Simulation summary

* orthorhombic KAgCu<sub>2</sub>Br<sub>4</sub> (I222): vdW-DF3-opt2 hole mass (harmonic mean over directions) 1.077 m_e
* GaAlN2 (R-3m), +2.4% uniaxial strain along [11-20]: HSE03 calculated band gap 3.07 eV
* tetragonal Hf<sub>2</sub>Ge (I4/mcm), ε<sub>biax</sub> = -3% in the (001) plane: DFT-PBEsol lowest optical phonon at the zone centre (negative if imaginary) 93.85 cm⁻¹
* trigonal Cs<sub>2</sub>LiRhBr<sub>6</sub> (P-3m1): DFT (r2SCAN) highest zone-centre vibration of the computed cell 284.9 cm⁻¹
* tetragonal Sc<sub>6</sub>ZnGeN<sub>8</sub> (P-42m): vdW-DF2 volume 14.6 Å³/atom
* cubic ordered Sr<sub>0.25</sub>Ca<sub>0.75</sub>O (Pm-3m): MACE-MPA-0 (machine-learned potential) volume 15.0 Å³/atom
* tetragonal CdAs<sub>2</sub> (I4<sub>1</sub>22), +1.6% axial strain along [001] at fixed cross-section: DFT (r2SCAN) energy relative to the unstrained cell 1.804 meV/atom, uniaxial stress, positive in tension 1.402 GPa
* tetragonal ZrTiPt (P4/nmm): PET-OMat-S (machine-learned potential) volume 18.1 Å³/atom
* tetragonal Ti<sub>4</sub>AuAg (P4/mmm): r2SCAN+SOC calculated band gap 0.00 eV
* tetragonal ZrGaSi<sub>2</sub> (I4/mmm): hybrid DFT (HSE06) formation energy -0.28 eV/atom
* orthorhombic ordered EuFe<sub>2</sub>As<sub>0.5</sub>P<sub>1.5</sub> (Amm2): DFT-PBEsol magnetic moment 1.37 μB/atom
* orthorhombic NaH<sub>2</sub>I (Pmmn): DFT-PBEsol (remark: doubtful) hole mass (harmonic mean over directions) 1.229 m_e
* orthorhombic HfTaGa (Ima2): MACE-MPA-0 (machine-learned potential) formation energy -0.31 eV/atom
* tetragonal CaTiAu<sub>2</sub>Ge (I-4m2): PET-OMat-S (machine-learned potential) volume 20.5 Å³/atom
* trigonal CaBeSbH (P3m1): DFT (r2SCAN) electron effective mass 0.47 m_e
* orthorhombic Hf<sub>2</sub>ZrNbN<sub>4</sub> (Pmmm): vdW-DF-cx calculated band gap 0.00 eV